Computed values

We ran r2SCAN+D3(BJ) on a two-dimensional (2D) nanosheet of orthorhombic BrI2La [Cmcm, no. 63] (1L) and found that its ionization potential is 6.55 eV.

We ran BEEF-vdW on the (100) facet of orthorhombic ClI2Li3 [Imm2, no. 44] (6.4-Å-thick slab) and found that its ionization potential is 6.61 eV.

We ran r2SCAN+D4+SOC on the (11-20) facet of hexagonal CdO [P63/mmc, no. 194] (9.6-Å-thick slab) and found that its ionization potential is 5.39 eV.

We ran r2SCAN+rVV10 on the (10-10) facet of rhombohedral MgPb3S2Se2 [R-3m, no. 166] (3.6-Å-thick slab) and found that its ionization potential is 4.64 eV.